DFT results

| compound | symmetry | functional | volume [Å³ per atom] |
|---|---|---|---|
| colquiriite-type LiCaVF6 | P-31c | MACE-MPA-0 (machine-learned potential) | 13 |